Computed values

Within an independent-particle absorption spectrum (r2SCAN+D4, shifted to HSE06's gap), Ga2Ge2SeS (#156) is found to have a calculated absorption onset relative to the band gap of 0.48 eV, a birefringence Δn at 589 nm of 0.040 and a refractive index at 589 nm of 3.20.

Within DFT-r2SCAN, the (010) face of orthorhombic BiNbO4 is found to have an E_surf of 0.68 J/m².

ZnSi8S (R3m) (temperature: 300, mass of: Zn, mass: 28.0) was studied in Boltzmann equation in the hybrid HSE06, with Zn's mass set to 28, where its coherence fraction κC/κL at 300 K (HSE06 phonon BTE, one element's mass changed) equals 0.58 %, its four-phonon scattering fraction for heat-carrying phonons at 300 K (BTE, HSE06, one element's mass changed) equals 8.2 %, its median mean free path for heat conduction at 300 K from the phonon Boltzmann equation with HSE06 and a modified mass for one element equals 72.0 nm, its a-axis phonon thermal conductivity κph at T = 300 K from HSE06 Boltzmann transport with one element's mass artificially changed equals 37.21 W/(m K), its HSE06 phonon thermal conductivity in the b direction at 300 K from Boltzmann transport theory with one element's mass artificially altered equals 37.21 W/(m K) and its HSE06 phonon thermal conductivity in the c direction at 300 K from the Boltzmann transport equation with the mass of one atomic species changed equals 19.57 W/(m K).

Within DFT-r2SCAN, the (11-2) face of Ta8MoGa2Sn (#15) is found to have a workfunction of 3.89 eV.

SrNb3O8 (Amm2) was studied in r2SCAN, from the optical spectrum, where its Drude plasma frequency equals 2.67 eV.

Si2O3 (#167) was studied in DFT-HSE06, where its calculated energy band gap equals 5.68 eV.

Ba2SbO4 (#139) was studied in DFT-PBEsol, where its shear modulus G equals 49 GPa and its E equals 128 GPa.

Within Boltzmann equation in r2SCAN, ZnWN2 (#156) (temperature: 300) is found to have a mean relative phonon linewidth at 300 K (r2SCAN) of 1.3 % and a relative coherence contribution to the lattice thermal conductivity at 300 K (BTE, r2SCAN) of 0.94 %.

GePN3 (#9) was studied in DFT-r2SCAN, where its cell volume per atom equals 12.0 A^3/atom.

BaCdTe2 (#156) was studied in r2SCAN+rVV10, where its static dielectric constant ε0 equals 13.2.

PtSnS4 (#10) was studied in HSE06+D3, where its cell volume per atom equals 19.6 A^3/atom.

MgGa2GeN4 (Pc) was studied in DFT-r2SCAN, where its compression modulus equals 179 GPa.

TaVO5 (#85) was studied in r2SCAN+U+rVV10, where its compression modulus equals 61 GPa.

The (01-13) face of Li3YAs2 (#164) was studied in DFT-r2SCAN, where its E_surf equals 0.77 J/m².

V7S13 (#146) was studied in DFT-HSE06, where its calculated energy band gap equals 0.54 eV.

PbP2N4 (#40) was studied in DFT-r2SCAN, where its shear modulus G equals 84.9 GPa and its E equals 215 GPa.

Within r2SCAN+U, FeAl(BO3)2 (#148) (temperature: 300, grain: 20) is found to have a r2SCAN+U BTE 4ph share of heat-carrying phonon scattering at T = 300 K of 3.2 % and a phonon mean free path at 50% cumulative lattice thermal conductivity at 300 K (BTE, r2SCAN+U) of 46.2 nm.

Cd2GaC (#162) was studied in DFT-r2SCAN, where its square root of the Fermi-surface average of v_F² equals 7.75 10⁵ m/s, its ωp,a equals 5.27 eV, its intraband plasma frequency for b-axis polarisation equals 5.27 eV and its plasma frequency along the c axis equals 0.77 eV.

VO2F (#63) was studied in r2SCAN+rVV10, where its formation energy equals -2.63 eV atom⁻¹.

Within an optimally tuned hybrid (PBE-based, with a spin-orbit correction), Pb2GeS4 (#4) is found to have an offset of the lowest direct gap above the band gap, calculated with the optimally tuned hybrid of 0.20 eV.

Within r2SCAN+rVV10, AuSi2P3 (Cc) is found to have a ρ of 5.06 g/cm3, an energy above the lowest-energy combination of other phases of 22 meV/atom and an atomization energy per atom of 4.18 eV atom⁻¹.

Within DFT-HSE06, BeB2CN4 (#121) is found to have a formation energy of -0.86 eV atom⁻¹.

ZnAlSbTe (#29) was studied in DFT-r2SCAN, where its shear modulus G equals 28 GPa and its E equals 71 GPa.

HgS (C2/c) was studied in DFT-HSE06, where its calculated energy band gap equals 2.56 eV. Measurements on HgS (α (trigonal)) find a band gap of 2.0 eV.